crystal, space group, case, theory, result, measured
In3NTe3, P-62m, -, GGA-PBEsol, average DOS within approximately ±0.2 eV of the Fermi level 0.550 states/eV per atom, -
CSiSnTa, Pmm2, -, r2SCAN+rVV10, average DOS within approximately ±0.2 eV of the Fermi level 0.512 states/eV per atom; mean Fermi velocity ⟨vF⟩ 3.887 10⁵ m/s, -
SnGe4, I-4m2, +2.25% shear strain between [100] and [001], SCAN, average DOS within approximately ±0.2 eV of the Fermi level 0.053 states/eV per atom, -
zirconium monosilicide, Cmmm, -, GGA-PBE, average DOS within approximately ±0.2 eV of the Fermi level 0.475 states/eV per atom, -
MoO6Re, P4mm, -, WC, average DOS within approximately ±0.2 eV of the Fermi level 0.158 states/eV per atom, -
As2GePb, R3m, -, GGA-PBEsol, average DOS within approximately ±0.2 eV of the Fermi level 0.409 states/eV per atom, -
Ti, Fm-3m, -, GGA-PBEsol, average DOS within approximately ±0.2 eV of the Fermi level 1.654 states/eV per atom; mean Fermi velocity ⟨vF⟩ 3.551 10⁵ m/s; Voigt–Reuss–Hill shear modulus 36.84 GPa; E_VRH 99.81 GPa; structural energy difference ΔE relative to the hcp phase 56.55 meV/atom; Poisson's ratio νH in the Hill approximation 0.355, "Ti (P63/mmc): shear modulus 45 GPa (298 K, annealed), Young's modulus 106 GPa (99.8-99.9% pure); Ti (hcp, P63/mmc): Poisson's ratio 0.321"
NbW2CN2, P-6m2, -, SCAN, average DOS within approximately ±0.2 eV of the Fermi level 0.280 states/eV per atom, -